Simulation summary

compound; symmetry; case; functional; remark; result
ZrHfO4; No. 7; complex of H at an interstitial site and Y on the Zr site, polar orthorhombic phase, Hf and Zr in alternate (001) planes, charge +1, spin 1/2, about C1 symmetry, nucleus: O with 2 Hf at 2.08 to 2.13 Å, 1 Zr at 2.21 Å and 1 Y at 3.02 Å, 2.72 Å from the atom with the most spin; hybrid DFT (HSE06); a lower, rearranged state exists; "isotropic ¹⁷O hyperfine coupling a -7.57 MHz; axial ¹⁷O hyperfine coupling b (A∥ = a + 2b) -7.89 MHz; quadrupole coupling eQVzz/h of ¹⁷O 0.81 MHz; field-gradient asymmetry η 0.62; net spin on the atom (in its Voronoi cell) 0.044 electrons; net s spin on the atom (in its PAW sphere) 0.001 electrons"
beta-Ga2O3; No. 12; complex of S on the O site and Fe on the Ga site, charge +2, spin 5/2, on the O site with 3 Ga at a mean 1.91 Å and the Ga site with 6 O at a mean 2.00 Å, about C1 symmetry, nucleus: O with 3 Ga at 1.88 to 2.11 Å and 1 Fe at 1.95 Å, 1.95 Å from the atom with the most spin; PBEsol on HSE06 geometries; -; "isotropic ¹⁷O hyperfine coupling a -10.1 MHz; axial ¹⁷O hyperfine coupling b (A∥ = a + 2b) -3.32 MHz; quadrupole coupling eQVzz/h of ¹⁷O -2.43 MHz; net spin on the atom (in its Voronoi cell) 0.164 electrons"
alpha-quartz SiO2; -; Bi on the Si site, charge 0, spin 1/2, about C1 symmetry, nucleus: O with 2 Si at 1.59 to 1.60 Å, 2.54 Å from the atom with the most spin; hybrid DFT (HSE06); -; "isotropic ¹⁷O hyperfine coupling a -8.85 MHz; axial ¹⁷O hyperfine coupling b (A∥ = a + 2b) -2.35 MHz; quadrupole coupling eQVzz/h of ¹⁷O -5.17 MHz; field-gradient asymmetry η 0.20; net spin on the atom (in its Voronoi cell) 0.013 electrons; net s spin on the atom (in its PAW sphere) 0.001 electrons"
zircon-type HfSiO4; -; complex of Y on the Hf site and Ti on the Hf site, charge 0, spin 1/2, about C1 symmetry, nucleus: O with 1 Si at 1.67 Å, 1 Ti at 2.18 Å and 1 Y at 2.33 Å, with the most spin; PBEsol on HSE06 geometries; -; "isotropic ¹⁷O hyperfine coupling a -41.6 MHz; axial ¹⁷O hyperfine coupling b (A∥ = a + 2b) -63.0 MHz; quadrupole coupling eQVzz/h of ¹⁷O -5.08 MHz; net spin on the atom (in its Voronoi cell) 0.409 electrons"
monoclinic ZrO2; P21/c; Nb on Zr's site next to Sc on Zr's site, charge +1, spin 1/2, about C1 symmetry, nucleus: O with 2 Zr at 2.05 Å and 1 Sc at 2.14 Å, 2.7 Å from the atom with the most spin; PBEsol on HSE06 geometries; a lower, rearranged state exists; "isotropic ¹⁷O hyperfine coupling a -5.77 MHz; axial ¹⁷O hyperfine coupling b (A∥ = a + 2b) -13.7 MHz; quadrupole coupling eQVzz/h of ¹⁷O 1.23 MHz; net spin on the atom (in its Voronoi cell) 0.089 electrons"
monoclinic HfO2; P21/c; W on Hf's site next to Y on Hf's site, charge -1, spin 1, about C1 symmetry, nucleus: O with 1 W at 1.99 Å, 1 Hf at 2.03 Å and 1 Y at 2.29 Å, 1.99 Å from the atom with the most spin; PBEsol on HSE06 geometries; -; "isotropic ¹⁷O hyperfine coupling a 1.24 MHz; axial ¹⁷O hyperfine coupling b (A∥ = a + 2b) -2.53 MHz; quadrupole coupling eQVzz/h of ¹⁷O -2.46 MHz; net spin on the atom (in its Voronoi cell) 0.070 electrons"
corundum (Al2O3); -; complex of Hf on the Al site and Ca on the Al site, charge +2, spin 1, about C1 symmetry, nucleus: O with 4 Al at 1.88 to 2.16 Å and 1 O at 2.13 Å, 7.15 Å from the atom with the most spin; PBEsol on HSE06 geometries; -; "isotropic ¹⁷O hyperfine coupling a -17.4 MHz; axial ¹⁷O hyperfine coupling b (A∥ = a + 2b) -31.2 MHz; quadrupole coupling eQVzz/h of ¹⁷O -5.97 MHz; net spin on the atom (in its Voronoi cell) 0.388 electrons"
rutile SnO2; No. 136; complex of Al on the Sn site and Al on the Sn site, charge -1, spin 1/2, about Cs symmetry, nucleus: O with 1 Al at 1.97 Å and 2 Sn at 2.07 to 2.08 Å, 2.79 Å from the atom with the most spin, mean of 2 alike; r2SCAN on HSE06 geometries; in a test radical the isotropic part was over 25% off the all-electron value; "isotropic ¹⁷O hyperfine coupling a -5.84 MHz; axial ¹⁷O hyperfine coupling b (A∥ = a + 2b) -6.17 MHz"
cubic Y2O3; No. 206; complex of N on the O site and Ge on the Y site, charge +1, spin 1/2, on the Y site with 6 O at a mean 2.28 Å, about C1 symmetry, nucleus: O with 4 Y at 2.19 to 2.31 Å, 4.69 Å from the atom with the most spin; hybrid DFT (HSE06); -; "isotropic ¹⁷O hyperfine coupling a -3.02 MHz; axial ¹⁷O hyperfine coupling b (A∥ = a + 2b) -1.22 MHz; quadrupole coupling eQVzz/h of ¹⁷O -0.83 MHz; field-gradient asymmetry η 0.86; net spin on the atom (in its Voronoi cell) 0.006 electrons; net p spin on the atom (in its PAW sphere) 0.005 electrons"
rutile TiO2; P42/mnm; Ni on Ti's site, charge +1, spin 1/2, about C1 symmetry, nucleus: O with 1 Ni at 1.88 Å and 2 Ti at 1.90 to 2.10 Å, 2.6 Å from the atom with the most spin; PBEsol on HSE06 geometries; "this charge is never the stable one; the ground state is unsure"; "isotropic ¹⁷O hyperfine coupling a -1.18 MHz; axial ¹⁷O hyperfine coupling b (A∥ = a + 2b) -3.25 MHz; quadrupole coupling eQVzz/h of ¹⁷O -6.73 MHz; net spin on the atom (in its Voronoi cell) 0.015 electrons"
zinc-blende SiGe; No. 216; complex of O at an interstitial site and P on the Ge site, an ordered alloy, charge 0, spin 1/2, about Cs symmetry, nucleus: O with 1 P at 1.59 Å and 1 Si at 1.64 Å, part of the defect, 1.59 Å from the atom with the most spin; DD-PBE0 on HSE06 geometries; "this charge is never the stable one; probably depends on the cell's size; sensitive to the k-mesh"; "isotropic ¹⁷O hyperfine coupling a -29.8 MHz; axial ¹⁷O hyperfine coupling b (A∥ = a + 2b) -0.18 MHz; quadrupole coupling eQVzz/h of ¹⁷O -7.76 MHz; net spin on the atom (in its Voronoi cell) 0.024 electrons"
MgO; -; Nb on the Mg site, charge +1, spin 1, about D4h symmetry, nucleus: O with 6 Mg at 2.07 to 2.11 Å, 4.71 Å from the atom with the most spin, mean of 8 alike; PBEsol on HSE06 geometries; -; "isotropic ¹⁷O hyperfine coupling a -0.49 MHz; axial ¹⁷O hyperfine coupling b (A∥ = a + 2b) -0.15 MHz; quadrupole coupling eQVzz/h of ¹⁷O 0.12 MHz; net spin on the atom (in its Voronoi cell) 0.001 electrons"
hexagonal La2O3; -; Fe on the La site, charge +2, spin 7/2, about Cs symmetry, nucleus: O with 1 Fe at 1.91 Å and 3 La at 2.36 to 2.43 Å, 1.91 Å from the atom with the most spin; hybrid DFT (HSE06); -; "isotropic ¹⁷O hyperfine coupling a -8.68 MHz; axial ¹⁷O hyperfine coupling b (A∥ = a + 2b) -1.91 MHz; quadrupole coupling eQVzz/h of ¹⁷O -1.95 MHz; field-gradient asymmetry η 0.05; net spin on the atom (in its Voronoi cell) 0.190 electrons; net s spin on the atom (in its PAW sphere) 0.008 electrons"
zircon (ZrSiO4); -; complex of F on the O site and Al on the Si site, charge -1, spin 1/2, about Cs symmetry, nucleus: O with 1 Si at 1.62 Å and 2 Zr at 2.14 to 2.27 Å, 2.27 Å from the atom with the most spin; DD-PBE0 on HSE06 geometries; -; "isotropic ¹⁷O hyperfine coupling a 1.49 MHz; axial ¹⁷O hyperfine coupling b (A∥ = a + 2b) -0.67 MHz; quadrupole coupling eQVzz/h of ¹⁷O -3.21 MHz; net spin on the atom (in its Voronoi cell) 0.010 electrons"